DFT (r2SCAN) gives BMnOP (Pmc2$_1$, No. 26) a plasma frequency of 0.62 eV, a rms Fermi velocity of 1.70 ×10⁵ m/s, a resistivity times mean free path of 246 ×10⁻¹⁶ Ω m², a lowest plasma frequency of 0.55 eV, a highest plasma frequency of 0.68 eV and a resistivity times mean free path along best axis of 211 ×10⁻¹⁶ Ω m².
r²SCAN+U gives MnO$_6$SnW (P$\bar{3}$1c, No. 163) a field gradient Vzz (W) of 12.8 ×10²¹ V/m², a field gradient's asymmetry (W) of 0.00, a field gradient Vzz (O) of -4.25 ×10²¹ V/m², a field gradient's asymmetry (O) of 0.68, a quadrupole coupling size (O) of 2.63 MHz and a highest NQR line (O) of 0.734 MHz.
r²SCAN+rVV10 gives La$_2$PS (R$\bar{3}$m, No. 166) a mean interband ε2 from 800 to 2500 nm of 0.50.
DFT (r2SCAN) predicts that Ge$_2$Hf$_2$IrRh (Pmc2$_1$, No. 26) has a unscreened plasma energy of free electrons of 2.91 eV, a least unscreened plasma energy over polarisations of 2.59 eV, a lowest plasmon of 21.21 eV, a sunlight absorbed by an opaque piece of 50 %, a daylight through a 10 nm film of 24 % and a width of hyperbolic range of 0.00 eV.
DFT (r2SCAN) predicts that InNZr$_2$ (R$\bar{3}$m, No. 166) has a mean Bader charge (Zr) of 1.48 e, a mean Bader charge (In) of -0.98 e and a mean Bader charge (N) of -1.98 e.
DFT (r2SCAN) predicts that C$_4$La$_2$Ru (Ibam, No. 72) has a mean Bader charge (La) of 1.74 e, a mean Bader charge (Ru) of 0.31 e and a mean Bader charge (C) of -0.95 e.
hybrid DFT (HSE06) predicts that Rh2Pd (P-3m1) has a theoretical band gap of 0.00 eV.
r²SCAN+rVV10 gives CsF$_5$Pb$_2$ (I4/mmm, No. 139) an electron mass (in the ab plane) of 0.34 m_e and an electron mass (along c) of 0.98 m_e.
DFT (r2SCAN) predicts that huntite-type B$_4$LaO$_{12}$Sc$_3$ has a mean Bader charge (La) of 2.26 e, a mean Bader charge (Sc) of 2.18 e, a mean Bader charge (B) of 2.42 e and a mean Bader charge (O) of -1.54 e.
r²SCAN+U predicts that AgBaF$_6$Ni (C2, No. 5) has an electron density of states mass of 19 m_e, an effective density of conduction states at 300 K of 2.1e+21 per cm³, a distance to the next conduction band of its spin of 3.67 eV, a hole mass of 23 m_e, a hole density of states mass of 15 m_e and an effective density of valence states at 300 K of 1.5e+21 per cm³.
DFT (r2SCAN) predicts that Mg$_3$Pd (P6$_3$cm, No. 185) has a nearest neighbours (Mg–Pd) of 2.68 Å.
DFT (r2SCAN) gives O$_6$P$_2$Pb (P2$_1$/c, No. 14) an energy above hull of 0.0 meV/atom, a cohesive energy of 5.15 eV/atom, a density of 4.74 g/cm³ and a formation energy with spin-orbit coupling of -2.146 eV/atom. Experimentally, O6P2Pb (amorphous) has a density of 5 g/cm³ (melt-quenched glass).
DFT (r2SCAN) predicts that Ag$_3$F$_8$Np (I4/mmm, No. 139) has a nearest neighbours (Np–F) of 2.23 Å and a nearest neighbours (Ag–F) of 2.48 Å.
DFT (r2SCAN) predicts that Pt$_3$Si$_5$Zn (C2/c, No. 15) has a mean Bader charge (Pt) of -1.83 e, a mean Bader charge (Zn) of 0.64 e and a mean Bader charge (Si) of 0.97 e.
DFT (r2SCAN) predicts that Sc3Ni4Sn2 (P-3m1) has a bulk modulus of 118 GPa.
DFT (r2SCAN) gives Ga$_2$Pt$_2$Ti (Pmmn, No. 59) a plasma frequency of 3.65 eV, a rms Fermi velocity of 4.17 ×10⁵ m/s, a resistivity times mean free path of 16.8 ×10⁻¹⁶ Ω m², a lowest plasma frequency of 1.72 eV, a highest plasma frequency of 4.49 eV and a resistivity times mean free path along best axis of 11.3 ×10⁻¹⁶ Ω m².
DFT (r2SCAN) predicts that Ca$_3$NTe (Pm$\bar{3}$m, No. 221) has a wavelength (dip in reflectance) of 600 nm and a reflectance (dip in reflectance) of 6 %.
r²SCAN+U shifted to the HSE06 gap gives Bi$_2$CaNiO$_6$ (P2$_1$/c, No. 14) a refractive index at long wavelengths of 2.64, an electronic permittivity of 6.95, a refractive index at 589 nm of 3.09, a birefringence at long wavelengths of 0.173, a birefringence at 589 nm of 0.360 and an onset of direct absorption at 1 per μm of 2.19 eV.
DFT (r2SCAN) gives NiNb3S6 (P6322) a quadrupole coupling size (S) of 7.06 MHz and a highest NQR line (S) of 3.64 MHz.
r²SCAN+U predicts that 8H-BaMnO3 (P63/mmc) has an electron effective mass of 2.90 m_e.
r²SCAN+U+rVV10 predicts that K2Mo2O5(C2O4)2·2H2O (P21/c) has an elastic constant (C11) of 41.8 GPa, an elastic constant (C12) of 19.1 GPa, an elastic constant (C13) of 18.8 GPa, an elastic constant (C22) of 67.6 GPa, an elastic constant (C23) of 15.3 GPa and an elastic constant (C33) of 37.0 GPa.
DFT (r2SCAN) gives Co$_2$RhTa$_2$ (P4/mbm, No. 127) a sizes of spin moments (with spin-orbit coupling, Co) of 0.57 μB.
DFT (r2SCAN) gives GaLa$_3$ (Pm$\bar{3}$m, No. 221) a colour CIELAB (L*) of 87, a colour CIELAB (a*) of -1, a colour CIELAB (b*) of 2 and a colour CIELAB (C*) of 2.
hybrid DFT (HSE06) predicts that Na$_2$PdSSe (Cmc2$_1$, No. 36) has a theoretical least direct gap of 2.36 eV and a theoretical band gap with spin-orbit coupling of 1.75 eV.